r2SCAN+rVV10 predicts that bis(tert-butylimido)bis(dimethylamido)molybdenum adsorbed on amorphous SiO2 surface bearing 4.1 OH groups per nm² (slab cell with a surface area of 1.45 nm²) (remark: one patch of a glass that a learned potential made; the slab has a lower form) has a shortest distance from the molecule's N to the surface's H of 1.77 Å and a Bader charge of the adsorbate of 0.15 e.

r2SCAN+rVV10 predicts that tetrakis(dimethylamido)hafnium adsorbed on a full inhibitor layer of butanethiol (bound by BuSH + OH* → C4H9S* + H2O; 3.3 per nm²), less one molecule per cell, on amorphous HfO2 surface bearing 6.7 OH groups per nm² (slab cell with a surface area of 1.19 nm²) (remark: one patch of a glass that a learned potential made) has a shortest distance from the molecule's N to the surface's H of 1.88 Å, a shortest distance from the molecule's Hf to the surface's O of 2.38 Å, a z(Hf, precursor) − z(top heavy atom, undisturbed layer) of 0.4 Å and a Bader charge of the adsorbate of 0.04 e.